Computed values

formula  case  method  remark  Mo 3d binding energy shift with respect to the same atom without the defect [eV]
non-crystalline HfO2 on top of a single MoS2 monolayer  Mo atom (bonded to 5 S at 2.37 to 2.40 Å; 2.3 Å from the defect's centre; 3.0 Å into the monolayer MoS2 from the other interface) at an S vacancy (charge -2; spin moment 2 μB; 1.5 Å into the monolayer MoS2 from the interface) in a stack  HSE06 ΔSCF on HSE06+D3(BJ) geometries  atoms' shifts narrowly missed their lab check; one small model of the interface; the mean of any spin-split line  -1.47